[HSE06] K7SrGd2B15O30 in R32: calculated energy gap = 6.10 eV
[r2SCAN] tetragonal Ce3GeO8 in I-42m: calculated energy gap = 2.03 eV